MnFe<sub>3</sub> (space group P4/mmm, No. 123) by PET-OMat-S (machine-learned potential) => total-energy difference E − E_Cmmm 6.17 meV atom⁻¹
NbW (space group Pm-3m, No. 221) by rSCAN (remark: doubtful: it includes the strain energy of another functional's geometry) => total-energy difference E − E_Cmmm 6.16 meV atom⁻¹
CoAg (space group R-3m, No. 166) by WC (remark: doubtful: it includes the strain energy of another functional's geometry) => total-energy difference E − E_Cmmm -54.32 meV atom⁻¹
MoAg (space group R-3m, No. 166) by DFT (PBEsol) (remark: doubtful: it includes the strain energy of another functional's geometry) => total-energy difference E − E_Cmmm 9.99 meV atom⁻¹